Computed values

At the r²SCAN level, a Ga atom (bonded to 4 O; to 5 O without the defect; 3.87 Å from the defect) at an O vacancy (charge 0; the missing O was bonded to 2 In and 2 Ga; nearest metals In at 1.9 Å, Ga at 1.9 Å, Ga at 2.4 Å, In at 2.4 Å and In at 3.6 Å) in a-In–Ga–Zn–O with cation ratio In:Ga:Zn = 2:3:1 (remark: not checked against measurements; a learned potential made the glass; with the core hole its sign may differ) shows an initial-state Ga 1s binding energy relative to the average for gallium in the defect-free film of 0.18 eV and an initial-state contribution to the Ga 1s binding energy shift, referenced to the same atom with no defect present of -0.09 eV.
According to HSE06 on r2SCAN geometries, an O atom (bonded to 2 In and 2 Zn; 3.43 Å from the defect) at an O vacancy (charge +2; the missing O was bonded to 1 In, 2 Ga and 1 Zn; nearest metals Zn at 2.4 Å, Ga at 2.5 Å, In at 2.8 Å, Ga at 2.9 Å and Ga at 3.5 Å) in a-In–Ga–Zn–O with cation ratio In:Ga:Zn = 3:2:1 (remark: such values missed their lab check; a learned potential made the glass; the sign means little, as η is near 1) has a ¹⁷O quadrupolar coupling constant C_Q of 3.19 MHz.
At the harmonic transition-state theory on optB88-vdW//rev-vdW-DF2 level, the loss of one O atom from adsorbed O<sub>3</sub> to the Rh(111) surface, leaving O<sub>2</sub>* and O*, at a chlorine precoverage of 4.0 atoms per nm² (A = 1.01 nm²) (remark: the same calculation in rev-vdW-DF2 missed its lab check on clean surfaces' barriers; a stray imaginary mode, so a lower structure may lie near; any barrier to entering the layer is left out; no saddle was found on the path) shows a base-10 logarithm of the reaction probability per incident gas molecule at 300 °C, if not blocked by the layer of 0.0.
At the HSE06 ΔSCF on r2SCAN+rVV10 geometries level, a surface Ta atom (bonded to 6 O; 3.8 Å below the adsorbate-free surface's top heavy atom) beside intact adsorbed pyridine on amorphous Ta<sub>2</sub>O<sub>5</sub> bearing 4.7 OH groups per square nanometer (θ = 0.79 nm⁻²) (remark: its lab check passed, but had no case like this; one small patch, and a learned potential made the glass; the surface is metastable, as it has a lower form; less sure for a transition metal in a compound) shows a Ta 4f7/2 CLS relative to the substrate component of -0.05 eV.